Simulation summary

r2SCAN+rVV10 gives a gain peak (mostly the Ge-H stretch of GeH bonded to three Ge) in the infrared difference spectrum (after less before, reacting groups only, field normal to the surface, 20 cm-1 line width) of the step Si2H6(g) → Si2H5* + H* (at neighbouring atoms of two dimers in one row (bare Ge and bare Ge)) on clean, 2×1-reconstructed (001) face of germanium (simulation cell of 2.6 nm²) (remark: the product may have lower forms) a harmonic normal-mode frequency of 2025 cm^-1.

transition-state theory on rev-vdW-DF2//r2SCAN+rVV10 gives the reaction [C5H4N]* + Hf(NEtMe)4 → NEtMe* + [C5H4N]Hf(NEtMe)3* (Hf(NEtMe)4 = tetrakis(ethylmethylamido)hafnium) at a full inhibitor layer of pyridine (bound by pyridine → C5H4N* + ½ H2; 4.7 per nm²) on Cu(111) (clean surface) (surface cell area 1.48 nm², p = 10 Pa) (remark: not checked against measurements; a surface atom is drawn up, over an unknown barrier; from a constrained structure, not a true saddle; the final products' energy is unknown; with estimated vibrations) a log10(r_net / s⁻¹) per site at 150 °C, competing reactions neglected of -41.5, a log10(r_net / s⁻¹) per site at 250 °C, competing reactions neglected of -34.4 and a log10(r_net / s⁻¹) per site at 350 °C, competing reactions neglected of -29.5.

RPBE predicts that B trapped at a vacancy in Co (Fm-3m) (ferromagnetic, B next to 12 Co) (remark: rough, from a coarse k-mesh) has a relaxation volume of -6.9 Å3.

rev-vdW-DF2 predicts that HexSH adsorbed on bare RuO2(110) (coverage 0.85 per nm², reacted: split into C6H13S (on Ru) and H (on O), 1 S-H bond opened) (remark: the same calculation in r2SCAN+rVV10 missed its lab check; other products may be lower) has a reactive adsorption energy relative to the gas-phase molecule (negative = exothermic) of -2.94 eV.